Simulation summary

Task: estimate the r²SCAN+rVV10 result for TaNb2Ru3Ni3Cu3 [P-1].
Answer: density of electronic states g(E) within roughly 0.4 eV on either side of the Fermi level 0.363 states/eV per atom and energy relative to the composition-weighted average of NbRuNiCu and TaRuNiCu in their Pmmm forms 0.110 meV/atom

Q: What does r2SCAN meta-GGA give for tetragonal MnZnO<sub>2</sub> [P-4m2]?
A: The density of electronic states g(E) within roughly 0.4 eV on either side of the Fermi level is 0.128 states/eV per atom, the spin polarization ratio near the Fermi energy is 97.83 %, the maximum zone-centre vibrational frequency of the computational cell is 520.6 1/cm, the largest on-site spin moment is 4.189 μB and the energy relative to the composition-weighted average of ZnO and MnO in their F-43m forms is -13.40 meV/atom.